clean (110) facet of W, reaction [C5H7O2]* + HfCpCl3 → Cl* + [C5H7O2]Hf(C5H5)Cl2* (HfCpCl3 = trichloro(cyclopentadienyl)hafnium) at a full inhibitor layer of acetylacetone (enol) (bound by Hacac → C5H7O2* + ½ H2; 2.7 per nm²), 10 Pa gas pressure, 1.48 nm² cell by transition-state theory on optB88-vdW//r²SCAN+rVV10 (remark: not checked against measurements; from a constrained structure, not a true saddle; the product can fall back, so it assumes a further step that takes 1 s; with estimated vibrations) => log10 of the site-normalised net rate (s⁻¹) at 150 °C, parallel reactions not considered -18.2, log10 of the site-normalised net rate (s⁻¹) at 250 °C, parallel reactions not considered -16.1, log10 of the site-normalised net rate (s⁻¹) at 350 °C, parallel reactions not considered -15.9
a-SiO₂ with an OH site density of 4.1 sites/nm², reaction O-H* + Ru(PhEt)(Et-chd) → O-Ru(PhEt)(Et-chd·H)* (Ru(PhEt)(Et-chd) = (1-ethyl-1,4-cyclohexadiene)(ethylbenzene)ruthenium) at a full inhibitor layer of trimethoxy(propyl)silane (bound by Si(nPr)(OMe)3 + H* → SiC5H13O2* + CH4O; 2.8 per nm²), less one molecule per cell,, 10 Pa gas pressure, 1.45 nm² cell by transition-state theory on r²SCAN+rVV10 (remark: not checked against measurements; from a constrained structure, not a true saddle; one patch of a glass that a learned potential made; the product can fall back, so it assumes a further step that takes 1 s; the slab has a lower form; with estimated vibrations) => log10 of the site-normalised net rate (s⁻¹) at 150 °C, parallel reactions not considered -18.9, log10 of the site-normalised net rate (s⁻¹) at 250 °C, parallel reactions not considered -17.4, log10 of the site-normalised net rate (s⁻¹) at 350 °C, parallel reactions not considered -17.2